Computed values

amorphous In-Ga mixed oxide with a molar In-to-Ga ratio of 1:1, O atom (bonded to 1 In and 2 Ga at 1.81 to 2.21 Å), defect-free, quenched sample 4
functional: LAK on r2SCAN geometries
remark: such values missed their lab check; a learned potential made the glass
oxygen-17 quadrupolar coupling C_Q: 4.60 MHz

Ti(OiPr)4 adsorbed on bare W(110), coverage 0.67 per nm², intact
functional: vdW-DF2
min. d(Ti–W), adsorbate Ti to surface W: 2.75 Å

PtCu3 (Pm-3m)
functional: r2SCAN + spin-orbit coupling
remark: not checked against measurements
ballistic-limit conductance per cross-sectional area, current crossing the (001) plane: 0.799 ×10¹⁵ S/m²
ballistic-limit conductance per cross-sectional area, current crossing the (110) plane: 0.860 ×10¹⁵ S/m²
ballistic-limit conductance per cross-sectional area, current crossing the (111) plane: 0.875 ×10¹⁵ S/m²
mean ballistic G/A, averaged over all planes: 0.844 ×10¹⁵ S/m²

freestanding ZrO2 membrane with (101) faces and 2 cation layers, derived from the tetragonal P42/nmc polymorph, indexed on a 3.6 × 3.6 × 5.2 Å cell, with 4 × (O replaced by 2 F) on each face per 45 Å² cell
functional: one-shot HSE06 on r2SCAN+rVV10 orbitals and geometries
remark: not checked against measurements
energy of the parent bulk crystal relative to the bulk monoclinic (P21/c) phase: 96.6 meV per cation